Computed values

CaAgCu4 (F-43m), neutral Cu vacancy, 24-atom cell
functional: r²SCAN
avg. 1NN radial relaxation around the defect (+ outward, − inward): 0.044 Å
maximum displacement of a host atom from its unrelaxed position: 0.128 Å

HgZnS2 (Pm), neutral Va_S defect (site 2 of 6), 24-atom supercell
functional: r²SCAN
avg. 1NN radial relaxation around the defect (+ outward, − inward): -0.319 Å
maximum displacement of a host atom from its unrelaxed position: 0.612 Å

CuSnSb (P3m1), neutral Va_Sn defect, 27-atom supercell
functional: r²SCAN
avg. 1NN radial relaxation around the defect (+ outward, − inward): 0.004 Å
maximum displacement of a host atom from its unrelaxed position: 0.176 Å

ScRhCuSi2 (I-4m2), neutral Cu_Rh defect, 25-atom supercell
functional: r²SCAN
avg. 1NN radial relaxation around the defect (+ outward, − inward): 0.017 Å
maximum displacement of a host atom from its unrelaxed position: 0.023 Å

BaTeI (C2/m), neutral Va_Ba defect, 30-atom supercell
functional: r²SCAN
avg. 1NN radial relaxation around the defect (+ outward, − inward): -0.341 Å
maximum displacement of a host atom from its unrelaxed position: 2.398 Å

Ni3Ge (P63/mmc), neutral Va_Ni defect, 24-atom supercell
functional: r²SCAN
avg. 1NN radial relaxation around the defect (+ outward, − inward): -0.030 Å
maximum displacement of a host atom from its unrelaxed position: 0.057 Å

Hg7SeTe6 (Cm), neutral Hg-on-Te antisite (site 4 of 6), 42-atom cell
functional: r²SCAN
avg. 1NN radial relaxation around the defect (+ outward, − inward): 0.038 Å
maximum displacement of a host atom from its unrelaxed position: 0.359 Å

La3YGa4 (P4/mmm), neutral Va_Y defect, 32-atom supercell
functional: r²SCAN
avg. 1NN radial relaxation around the defect (+ outward, − inward): -0.560 Å
maximum displacement of a host atom from its unrelaxed position: 0.569 Å

SnSi4 (I-4m2), neutral Va_Sn defect, 30-atom supercell
functional: r²SCAN
avg. 1NN radial relaxation around the defect (+ outward, − inward): -0.448 Å
maximum displacement of a host atom from its unrelaxed position: 0.632 Å

Ga4P3Sb (R3m), neutral Va_P defect (site 2 of 3), 32-atom supercell
functional: r²SCAN
avg. 1NN radial relaxation around the defect (+ outward, − inward): -0.233 Å
maximum displacement of a host atom from its unrelaxed position: 0.680 Å

LaPt3Cu2 (P6/mmm), neutral La-on-Cu antisite, 36-atom cell
functional: r²SCAN
avg. 1NN radial relaxation around the defect (+ outward, − inward): 0.170 Å
maximum displacement of a host atom from its unrelaxed position: 0.306 Å

Sr5Cu3 (Fmmm), neutral Va_Cu defect (8-fold site), 32-atom supercell
functional: r²SCAN
avg. 1NN radial relaxation around the defect (+ outward, − inward): 0.077 Å
maximum displacement of a host atom from its unrelaxed position: 0.095 Å

Cr4SnSe8 (F-43m), neutral Sn_Cr defect, 26-atom supercell
functional: PBEsol
avg. 1NN radial relaxation around the defect (+ outward, − inward): 0.203 Å
maximum displacement of a host atom from its unrelaxed position: 0.259 Å

Al8As7Sb (Cm), neutral Va_Al defect (site 6 of 8), 32-atom supercell
functional: PBEsol
avg. 1NN radial relaxation around the defect (+ outward, − inward): -0.260 Å
maximum displacement of a host atom from its unrelaxed position: 0.395 Å

Sc2Fe3Ir (R-3m), neutral Sc_Ir defect, 24-atom supercell
functional: r²SCAN
avg. 1NN radial relaxation around the defect (+ outward, − inward): 0.033 Å
maximum displacement of a host atom from its unrelaxed position: 0.084 Å

YCu4P2 (P42/mnm), neutral P_Cu defect, 28-atom supercell
functional: r²SCAN
avg. 1NN radial relaxation around the defect (+ outward, − inward): 0.070 Å
maximum displacement of a host atom from its unrelaxed position: 0.514 Å

Sr3Lu4O9 (R3), neutral Va_Lu defect (site 4 of 4), 32-atom supercell
functional: r²SCAN
avg. 1NN radial relaxation around the defect (+ outward, − inward): 0.273 Å
maximum displacement of a host atom from its unrelaxed position: 1.081 Å

La7YCo3 (P3), neutral Y_La defect (site 3 of 3), 33-atom supercell
functional: PBEsol
remark: doubtful: the result may have an error that comes from the set-up or the analysis
avg. 1NN radial relaxation around the defect (+ outward, − inward): 0.039 Å

CoFe (P4mm), neutral Co_Fe defect (site 2 of 4), 32-atom supercell
functional: PBEsol
avg. 1NN radial relaxation around the defect (+ outward, − inward): 0.009 Å
maximum displacement of a host atom from its unrelaxed position: 0.026 Å

Ti2Ta2Ge3Si5 (C2), neutral Ti vacancy (next to 4 Ge, 6 Si and 4 Ta), 24-atom cell
functional: r²SCAN
avg. 1NN radial relaxation around the defect (+ outward, − inward): -0.018 Å
maximum displacement of a host atom from its unrelaxed position: 0.145 Å

SnGe3 (P3m1), neutral Sn_Ge defect (site 2 of 6), 32-atom supercell
functional: r²SCAN
avg. 1NN radial relaxation around the defect (+ outward, − inward): 0.111 Å
maximum displacement of a host atom from its unrelaxed position: 0.134 Å

Nb6Mn3O11 (P-3m1), neutral Va_O defect (next to 2 Mn and 2 Nb), 40-atom supercell
functional: r²SCAN
remark: not the ground state
avg. 1NN radial relaxation around the defect (+ outward, − inward): -0.100 Å
maximum displacement of a host atom from its unrelaxed position: 0.254 Å

WMoCuAl9 (P312), neutral Mo_Al defect (site 2 of 4), 36-atom supercell
functional: r²SCAN
avg. 1NN radial relaxation around the defect (+ outward, − inward): 0.012 Å
maximum displacement of a host atom from its unrelaxed position: 0.036 Å

Zr3Co8Ni (Cm), neutral Zr_Co defect (site 1 of 4), 36-atom supercell
functional: r²SCAN
avg. 1NN radial relaxation around the defect (+ outward, − inward): 0.111 Å
maximum displacement of a host atom from its unrelaxed position: 0.188 Å

Hf3Mo2Pd (Cmmm), neutral Mo_Pd defect, 24-atom supercell
functional: r²SCAN
avg. 1NN radial relaxation around the defect (+ outward, − inward): -0.021 Å
maximum displacement of a host atom from its unrelaxed position: 0.043 Å

In6AlP6Sb (R3m), neutral Al_P defect (site 5 of 6), 42-atom supercell
functional: r²SCAN
avg. 1NN radial relaxation around the defect (+ outward, − inward): 0.072 Å
maximum displacement of a host atom from its unrelaxed position: 0.090 Å

Rh2NiGa3 (P4/mmm), neutral Rh_Ni defect, 24-atom supercell
functional: r²SCAN
avg. 1NN radial relaxation around the defect (+ outward, − inward): 0.044 Å
maximum displacement of a host atom from its unrelaxed position: 0.044 Å

TaSn3Se8 (P-3m1), neutral Va_Sn defect (site 2 of 2), 36-atom supercell
functional: r2SCAN+D3(BJ)
avg. 1NN radial relaxation around the defect (+ outward, − inward): -0.047 Å
maximum displacement of a host atom from its unrelaxed position: 0.074 Å

Zn3GaO4 (I-42m), neutral Va_O defect, 32-atom supercell
functional: r²SCAN
avg. 1NN radial relaxation around the defect (+ outward, − inward): -0.268 Å
maximum displacement of a host atom from its unrelaxed position: 0.429 Å

Mg3Sc3Rh2 (P-62m), neutral Va_Mg defect, 24-atom supercell
functional: r²SCAN
avg. 1NN radial relaxation around the defect (+ outward, − inward): -0.004 Å
maximum displacement of a host atom from its unrelaxed position: 0.168 Å

FePtPdCu (I-4m2), neutral Pd_Pt defect, 32-atom supercell
functional: r²SCAN
avg. 1NN radial relaxation around the defect (+ outward, − inward): 0.001 Å
maximum displacement of a host atom from its unrelaxed position: 0.012 Å

SnSb11 (P3m1), neutral Va_Sn defect, 48-atom supercell
functional: r²SCAN
avg. 1NN radial relaxation around the defect (+ outward, − inward): -0.007 Å
maximum displacement of a host atom from its unrelaxed position: 0.457 Å